Within HSE12s+SOC, In2Ga3PSb4(11-20) surface (No. 160) (film thickness 4.3 Å) is found to have an ionisation energy of 5.37 eV.